| crystal | space group | system | method | remark | result |
|---|---|---|---|---|---|
| La3Tl5 | Cmcm | at the r2SCAN equilibrium geometry, lattice constants ordered b < a < c | LAK | - | ballistic conductance per area (across the (001) plane) 0.243 ×10¹⁵ S/m²; ballistic conductance per area (across the (100) plane) 0.247 ×10¹⁵ S/m²; ballistic conductance per area (across the (010) plane) 0.211 ×10¹⁵ S/m²; ballistic conductance per area (across the (110) plane) 0.227 ×10¹⁵ S/m²; ballistic conductance per area (across the (101) plane) 0.241 ×10¹⁵ S/m²; ballistic conductance per area (across the (011) plane) 0.238 ×10¹⁵ S/m² |
| TiOsGe | Ima2 | r²SCAN geometry, c < a < b setting | r2SCAN with spin–orbit coupling | - | ballistic conductance per area (across the (111) plane) 0.163 ×10¹⁵ S/m² |
| Ca2Ag7 | Cmcm | at the r2SCAN equilibrium geometry, lattice constants ordered b < a < c | LAK | - | ballistic conductance per area (across the (111) plane) 0.450 ×10¹⁵ S/m² |
| ZrPdGe | Pnma | at the r2SCAN equilibrium geometry, lattice constants ordered b < a < c | LAK | its Fermi surface is small, so slight doping could change this greatly | ballistic conductance per area (across the (111) plane) 0.0453 ×10¹⁵ S/m² |
| Zr3AlN | Cmcm | DFT-r2SCAN optimised structure, a_0 < c_0 < b_0 | r2SCAN | - | ballistic conductance per area (across the (001) plane) 0.403 ×10¹⁵ S/m²; ballistic conductance per area (across the (100) plane) 0.707 ×10¹⁵ S/m²; ballistic conductance per area (across the (010) plane) 0.222 ×10¹⁵ S/m²; ballistic conductance per area (across the (110) plane) 0.681 ×10¹⁵ S/m²; ballistic conductance per area (across the (101) plane) 0.676 ×10¹⁵ S/m²; ballistic conductance per area (across the (011) plane) 0.358 ×10¹⁵ S/m² |
| Pd2Be | I4/mmm | relaxed using the r2SCAN functional | r2SCAN with spin–orbit coupling | - | ballistic conductance per area (across the (001) plane) 0.752 ×10¹⁵ S/m²; ballistic conductance per area (across the (100) plane) 0.850 ×10¹⁵ S/m²; ballistic conductance per area (across the (110) plane) 0.842 ×10¹⁵ S/m²; ballistic conductance per area (across the (101) plane) 0.826 ×10¹⁵ S/m²; ballistic conductance per area (across the (111) plane) 0.845 ×10¹⁵ S/m² |
| VRh3 | Pm-3m | - | LAK | not checked against measurements | ballistic conductance per area (across the (001) plane) 0.832 ×10¹⁵ S/m²; ballistic conductance per area (across the (110) plane) 0.773 ×10¹⁵ S/m²; ballistic conductance per area (across the (111) plane) 0.789 ×10¹⁵ S/m²; ballistic conductance per area (mean over all planes) 0.797 ×10¹⁵ S/m² |
| CaSn | Cmcm | r2SCAN structure, axes c < a < b | r2SCAN with spin–orbit coupling | - | ballistic conductance per area (across the (111) plane) 0.258 ×10¹⁵ S/m² |
| LaPtSi2 | Cmcm | r2SCAN structure, axes c < a < b | LAK | - | ballistic conductance per area (across the (111) plane) 0.475 ×10¹⁵ S/m² |
| CaGaGe | P63/mmc | relaxed using the r2SCAN functional | PBEsol | - | ballistic conductance per area (across the (0001) plane) 0.248 ×10¹⁵ S/m²; ballistic conductance per area (across the (10-10) plane) 0.165 ×10¹⁵ S/m²; ballistic conductance per area (across the (11-20) plane) 0.163 ×10¹⁵ S/m²; ballistic conductance per area (across the (10-11) plane) 0.173 ×10¹⁵ S/m² |
| La4Al5Br2 | Cmmm | r²SCAN geometry, c < a < b setting | PBEsol | - | ballistic conductance per area (across the (001) plane) 0.207 ×10¹⁵ S/m²; ballistic conductance per area (across the (100) plane) 0.138 ×10¹⁵ S/m²; ballistic conductance per area (across the (010) plane) 0.130 ×10¹⁵ S/m²; ballistic conductance per area (across the (110) plane) 0.146 ×10¹⁵ S/m²; ballistic conductance per area (across the (101) plane) 0.204 ×10¹⁵ S/m²; ballistic conductance per area (across the (011) plane) 0.206 ×10¹⁵ S/m² |
| CaAu2Ge2 | I4/mmm | relaxed using the r2SCAN functional | LAK | - | ballistic conductance per area (across the (001) plane) 0.618 ×10¹⁵ S/m²; ballistic conductance per area (across the (100) plane) 0.474 ×10¹⁵ S/m²; ballistic conductance per area (across the (110) plane) 0.460 ×10¹⁵ S/m²; ballistic conductance per area (across the (101) plane) 0.495 ×10¹⁵ S/m²; ballistic conductance per area (across the (111) plane) 0.475 ×10¹⁵ S/m² |
| NiAs-type rhodium monotelluride | - | relaxed using the r2SCAN functional | r2SCAN | - | ballistic conductance per area (across the (0001) plane) 0.903 ×10¹⁵ S/m²; ballistic conductance per area (across the (10-10) plane) 0.654 ×10¹⁵ S/m²; ballistic conductance per area (across the (11-20) plane) 0.669 ×10¹⁵ S/m²; ballistic conductance per area (across the (10-11) plane) 0.708 ×10¹⁵ S/m² |
| Ti2CdC MAX phase | - | relaxed using the r2SCAN functional | r2SCAN with spin–orbit coupling | - | ballistic conductance per area (across the (0001) plane) 0.194 ×10¹⁵ S/m²; ballistic conductance per area (across the (10-10) plane) 0.643 ×10¹⁵ S/m²; ballistic conductance per area (across the (11-20) plane) 0.623 ×10¹⁵ S/m²; ballistic conductance per area (across the (10-11) plane) 0.633 ×10¹⁵ S/m² |
| Y4RuCd | F-43m | r2SCAN structure | HSE06 | - | ballistic conductance per area (across the (001) plane) 0.0999 ×10¹⁵ S/m²; ballistic conductance per area (across the (110) plane) 0.102 ×10¹⁵ S/m²; ballistic conductance per area (across the (111) plane) 0.101 ×10¹⁵ S/m² |
| B20 PdAl | - | relaxed using the r2SCAN functional | PBEsol | - | ballistic conductance per area (across the (001) plane) 0.404 ×10¹⁵ S/m²; ballistic conductance per area (across the (110) plane) 0.392 ×10¹⁵ S/m²; ballistic conductance per area (across the (111) plane) 0.405 ×10¹⁵ S/m² |
| PdSn4 | Ccce | r2SCAN structure, axes c < a < b | HSE06 | - | ballistic conductance per area (across the (001) plane) 0.392 ×10¹⁵ S/m²; ballistic conductance per area (across the (100) plane) 0.394 ×10¹⁵ S/m²; ballistic conductance per area (across the (010) plane) 0.354 ×10¹⁵ S/m²; ballistic conductance per area (across the (110) plane) 0.398 ×10¹⁵ S/m²; ballistic conductance per area (across the (101) plane) 0.390 ×10¹⁵ S/m²; ballistic conductance per area (across the (011) plane) 0.401 ×10¹⁵ S/m² |
| BaMgGe | P4/nmm | relaxed using the r2SCAN functional | PBEsol | - | ballistic conductance per area (across the (001) plane) 0.0439 ×10¹⁵ S/m²; ballistic conductance per area (across the (100) plane) 0.0724 ×10¹⁵ S/m²; ballistic conductance per area (across the (110) plane) 0.0710 ×10¹⁵ S/m²; ballistic conductance per area (across the (101) plane) 0.0654 ×10¹⁵ S/m²; ballistic conductance per area (across the (111) plane) 0.0682 ×10¹⁵ S/m² |
| Y3Rh3Ga8 | Immm | r2SCAN-relaxed structure, a < b < c | HSE06 | - | ballistic conductance per area (across the (001) plane) 0.255 ×10¹⁵ S/m²; ballistic conductance per area (across the (100) plane) 0.404 ×10¹⁵ S/m²; ballistic conductance per area (across the (010) plane) 0.404 ×10¹⁵ S/m²; ballistic conductance per area (across the (110) plane) 0.408 ×10¹⁵ S/m²; ballistic conductance per area (across the (101) plane) 0.398 ×10¹⁵ S/m²; ballistic conductance per area (across the (011) plane) 0.364 ×10¹⁵ S/m² |
| Mg4Rh7As6 | Im-3m | r2SCAN structure | r2SCAN with spin–orbit coupling | - | ballistic conductance per area (across the (001) plane) 0.242 ×10¹⁵ S/m²; ballistic conductance per area (across the (110) plane) 0.258 ×10¹⁵ S/m²; ballistic conductance per area (across the (111) plane) 0.266 ×10¹⁵ S/m² |
| Zr2Au2In | P4/mbm | relaxed using the r2SCAN functional | r2SCAN with spin–orbit coupling | - | ballistic conductance per area (across the (001) plane) 0.495 ×10¹⁵ S/m²; ballistic conductance per area (across the (100) plane) 0.269 ×10¹⁵ S/m²; ballistic conductance per area (across the (110) plane) 0.258 ×10¹⁵ S/m²; ballistic conductance per area (across the (101) plane) 0.474 ×10¹⁵ S/m²; ballistic conductance per area (across the (111) plane) 0.453 ×10¹⁵ S/m² |
| LiAuSn | P63/mmc | relaxed using the r2SCAN functional | HSE06 | - | ballistic conductance per area (across the (0001) plane) 0.639 ×10¹⁵ S/m²; ballistic conductance per area (across the (10-10) plane) 0.488 ×10¹⁵ S/m²; ballistic conductance per area (across the (11-20) plane) 0.487 ×10¹⁵ S/m²; ballistic conductance per area (across the (10-11) plane) 0.577 ×10¹⁵ S/m² |
| CrB-type vanadium monoboride | Cmcm | r²SCAN geometry, c < a < b setting | r2SCAN | - | ballistic conductance per area (across the (001) plane) 0.606 ×10¹⁵ S/m²; ballistic conductance per area (across the (100) plane) 0.472 ×10¹⁵ S/m²; ballistic conductance per area (across the (010) plane) 0.599 ×10¹⁵ S/m²; ballistic conductance per area (across the (110) plane) 0.491 ×10¹⁵ S/m²; ballistic conductance per area (across the (101) plane) 0.536 ×10¹⁵ S/m²; ballistic conductance per area (across the (011) plane) 0.607 ×10¹⁵ S/m² |
| YNi4Si | Cmmm | axes labelled so that a is shorter than b | r2SCAN | not checked against measurements | ballistic conductance per area (across the (001) plane) 0.680 ×10¹⁵ S/m²; ballistic conductance per area (across the (100) plane) 0.581 ×10¹⁵ S/m²; ballistic conductance per area (across the (010) plane) 0.728 ×10¹⁵ S/m²; ballistic conductance per area (across the (110) plane) 0.611 ×10¹⁵ S/m²; ballistic conductance per area (across the (101) plane) 0.645 ×10¹⁵ S/m²; ballistic conductance per area (across the (011) plane) 0.717 ×10¹⁵ S/m² |